Simulation summary

With r²SCAN+rVV10, we obtain for K2RhBr5 in Cmcm a principal EFG component V_zz at the K site of 0.82 ×10²¹ V/m², a η_Q(K) of 0.32, an absolute value of eQV_zz/h at the potassium nucleus of 1.20 MHz, a frequency of the uppermost K NQR line of 0.611 MHz, a principal EFG component V_zz at the Rh site of 5.50 ×10²¹ V/m² and a η_Q(Rh) of 0.31.

With r²SCAN, we obtain for monoclinic potassium metasilicate in P2_1/c a CBM effective mass of 0.52 m₀.

Calculations on tetragonal CsCe2AgS5 in I4/mcm with r²SCAN+rVV10 yield a V/N of 24.5 Å³/atom.

Calculations on orthorhombic CsRbMgPb in Ama2 with r²SCAN yield a n(Cs 5p) per atom summed over filled states of 6.0, a Cs 5p-band center vs. VBM (occupied states) of -10.01 eV, a n(Rb 4p) per atom summed over filled states of 6.0, a Rb 4p-band center vs. VBM (occupied states) of -12.73 eV, a n(Pb 6s) per atom summed over filled states of 1.8 and a Pb 6s-band center vs. VBM (occupied states) of -7.77 eV.

With HSE06, we obtain for orthorhombic Ca2MnAlO5 in Ima2 a CBM effective mass of 0.42 m₀.

With r²SCAN, we obtain for LaY2In2 in Cmcm a n(La 5d) per atom summed over filled states of 2.2, a lanthanum 5d band centre (filled states only, Fermi level at zero) of -1.50 eV, a n(La 4f) per atom summed over filled states of 0.1, a lanthanum 4f band centre (filled states only, Fermi level at zero) of -0.90 eV, a n(Y 4d) per atom summed over filled states of 2.0 and an yttrium 4d band centre (filled states only, Fermi level at zero) of -1.31 eV.

Calculations on tetragonal ThSc4Mg3 in P4/mmm with r²SCAN yield a ΔE_f of -0.03 eV atom⁻¹.

With r²SCAN, we obtain for Ti3AgC in Pm-3m a shortest Ti–C distance of 2.09 Å and a shortest Ti–Ag distance of 2.96 Å.